First-principles data

NaSr4GdYAlB6O18 in P1 by DFT (r2SCAN) (remark: the magnetic order is undecided) => net magnetization 0.22 μB per atom
BiHf2Ti9O24 in P2 by hybrid DFT (HSE06) => net magnetization 0.00 μB per atom
VAlSiO5 in Pnma by hybrid DFT (HSE06) => net magnetization 0.00 μB per atom
ZrHf2ScC2N2 in R-3m by DFT (r2SCAN) => net magnetization 0.00 μB per atom
Hf30AuSbC15Br29 in Cm by DFT (r2SCAN) => net magnetization 0.00 μB per atom
Al2S3 in I41/amd by HSE06+D3 => net magnetization 0.00 μB per atom
Zr6ON2 in Pnnm by DFT (r2SCAN) => net magnetization 0.00 μB per atom
Be2Ni3 in P4/mmm by DFT (r2SCAN) (remark: the magnetic order is undecided) => net magnetization 0.13 μB per atom
CaPd3 in Pm-3m by DFT (r2SCAN) => net magnetization 0.00 μB per atom
HgBa7Te7 in P4/nmm by DFT (r2SCAN) => net magnetization 0.00 μB per atom
Ag2Nb2MoO8F2 in Aem2 by r2SCAN+rVV10 => net magnetization 0.00 μB per atom
Ir4Ho3Na2Ge10 in P4/mbm by DFT (r2SCAN) (remark: 4f moments left out) => net magnetization 0.00 μB per atom
GaRu3 in C2 by DFT (r2SCAN) => net magnetization 0.00 μB per atom
ZrYGe2 in Pbcm by r2SCAN+rVV10 => net magnetization 0.00 μB per atom
Co16B15 in Cm by DFT (r2SCAN) (remark: the magnetic order is undecided) => net magnetization 0.00 μB per atom
ScAl2N3 in Immm by DFT (r2SCAN) => net magnetization 0.00 μB per atom